First-principles data

Within GGA-PBEsol, Heusler MnCo2Si (space group No. 225) is found to have a cell parameter a of 5.560 Å, a volumetric mass density of 7.764 g/cm3, a mean nearest-neighbor separation of 2.407 Å, a shortest center-to-vertex distance in the Si coordination polyhedron of 2.407 Å and a longest center-to-vertex distance in the Si coordination polyhedron of 2.407 Å. When MnCo2Si (Fm-3m) is measured, a = 5.654 Å (bulk).

Within GFN1-xTB (tight binding), BN (boron nitride) (space group No. 187) (remark: doubtful) is found to have a directionally averaged hole effective mass (harmonic mean) of 1.855 m_e.